With DD-r2SCANH, we obtain for As2SeSBr2 [Pm] a theoretical E_g^dir of 1.930 eV. Calculations on the tantalum germanide TaGe2 [I4/mmm] with DFT (r2SCAN) yield a polycrystalline P-wave velocity of 5.495 km/s, a v_t (polycrystal) of 3.444 km/s and a θ_D^el of 447.4 K.